Simulation summary

Q: What does WC give for Ru2PtGa3 (space group P4/mmm)?
A: The electronic density of states near the Fermi level (within about 0.2 eV) is 0.481 states/eV per atom.